Calculated properties

Q: What does r2SCAN meta-GGA give for monoclinic Sr2V3O9 (space group Cc)?
A: The E_f is -2.95 eV per atom.

Q: What does r2SCAN+rVV10 give for monoclinic FeSbSe (space group P21/c)?
A: The E_f is -0.16 eV per atom.

Q: What does r2SCAN meta-GGA give for orthorhombic TbMnO3?
A: The E_f is -3.05 eV per atom.

Task: estimate the r2SCAN meta-GGA result for orthorhombic Na2Pd3Sn5 (space group Pnma).
Answer: E_f -0.40 eV per atom

Task: estimate the r2SCAN meta-GGA result for Pb8Ti8O23 (space group Pmm2).
Answer: E_f -2.47 eV per atom

Q: What does r2SCAN meta-GGA give for trigonal CdHfN2 (space group P3m1)?
A: The E_f is -0.97 eV per atom.

Q: What does r2SCAN+rVV10 give for cubic Sn4As3 (space group I-43d)?
A: The E_f is 0.08 eV per atom.

Q: What does HSE06+D3 give for MgSeO3 (space group Pnma)?
A: The E_f is -1.71 eV per atom.
When MgSeO3 (amorphous) is measured, the formation enthalpy is -892.22 kJ/mol (298 K).

Task: estimate the r2SCAN meta-GGA result for tetragonal Cu2HgSiS4 (space group I-42m).
Answer: E_f -0.49 eV per atom

Q: What does r2SCAN meta-GGA give for tetragonal Rb2MgSiTe4 (space group I-42m)?
A: The E_f is -0.89 eV per atom.

Q: What does vdW-DF-cx give for rhombohedral InGeSe (space group R-3m)?
A: The E_f is -0.30 eV per atom.

Task: estimate the r2SCAN meta-GGA result for kappa-Al2O3.
Answer: E_f -3.28 eV per atom
When Al2O3 (Pna21) is measured, the formation enthalpy is -397 kcal/mol, or -3.44 eV/atom (κ, 298 K).

Q: What does r2SCAN meta-GGA give for orthorhombic HfCu6Al6 (space group Immm)?
A: The E_f is -0.34 eV per atom.

Task: estimate the r2SCAN meta-GGA result for ZnHfN2 (space group P3m1).
Answer: E_f -1.19 eV per atom

Q: What does HSE06 hybrid DFT give for 4H-SiC (space group P63mc)?
A: The E_f is -0.28 eV per atom.
When it is measured, the formation enthalpy is -66.6 kJ/mol (4H).

Q: What does vdW-DF-cx give for trigonal Ba4Te2I3 (space group P-3m1)?
A: The E_f is -1.73 eV per atom.